Calculated properties

| formula | space group | theory | average interband ε₂ between 800 and 2500 nm |
|---|---|---|---|
| Al₂AuPd₆ | C2/m | r2SCAN | 33 |
| Sn₂Fe₃S₂ | R3̄m | r2SCAN | 17 |
| CrCaC | P4/nmm | r2SCAN+rVV10 | 25 |
| Ir₂HfScLa | I4̄m2 | r2SCAN | 34 |
| Sn₃Rh₂NiSc₃ | P6̄2m | r2SCAN | 18 |
| Co₂Sc₃Ge₇ | Cmmm | r2SCAN | 31 |
| Ga₂AgSe₄ | P4̄2m | r2SCAN+rVV10 | 2.2 |
| Ru₆Zr₅Hf | Immm | r2SCAN | 29 |